Computed values

Task: estimate the HSE06+D3(BJ) result for interstitial H near the interface of amorphous Al2O3 on SnO(001) (4.9 Å from interface 2 in a-Al2O3, bonded to 1 O for q = +1 and to 2 Al for q = -1) (remark: one site in one model; one charge is only metastable; this method missed its lab check).
Answer: transition level above valence band of SnO (+1/0) 1.71 eV, transition level below conduction band of SnO (+1/0) -1.47 eV, transition level above valence band of amorphous Al2O3 (+1/0) 5.08 eV and transition level below conduction band of amorphous Al2O3 (+1/0) 0.36 eV